{"compound": "orthorhombic ZrTeO5", "space_group": "Amm2, #38", "method": "DFT-PBEsol", "energy of formation [eV/atom]": -1.89}